Formula; Case; Theory; Remark; Result
wurtzite beryllium oxide; substitutional Rh on the Be site; r2SCAN; -; "shortest Rh–O bond length, q = +3 1.82 Å; rhodium displacement from the lattice site in the +3 charge state 0.27 Å; shortest Rh–O bond length, q = +2 1.87 Å; rhodium displacement from the lattice site in the +2 charge state 0.29 Å; shortest Rh–O bond length, q = +1 1.96 Å; rhodium displacement from the lattice site in the +1 charge state 0.25 Å"
reaction N2H4* → 2 NH2* on Ru(10-15) precovered with 2.4 Me-amd per nm²; 1.69 nm² cell, Me-amd: N,N'-dimethylacetamidinate; r2SCAN+rVV10//rev-vdW-DF2; "the same calculation in rev-vdW-DF2 missed its lab check on clean surfaces' barriers; any barrier to entering the layer is left out"; apparent activation barrier, referenced to the gas-phase reactant -1.18 eV